First-principles data

compound; space group; functional; surface energy γ [J/m2]
IrAl7Y24O48(-111) surface; P1; DFT (r2SCAN); 1.12